amorphous SiO2 with 4.1 OH nm⁻² after the reaction O-H* + WF6 → O-WF5* + HF, H2 adsorbed, 1.45 nm² surface unit cell, gas-phase pressure of 10 Pa by transition-state theory on rev-vdW-DF2//r2SCAN+rVV10 (remark: not checked against measurements; one patch of a glass that a learned potential made; the reference surface relaxed to a lower form; the slab has a lower form) → log₁₀ of the equilibrium fractional surface coverage of the undissociated molecule at 250 °C, reactions excluded -7.7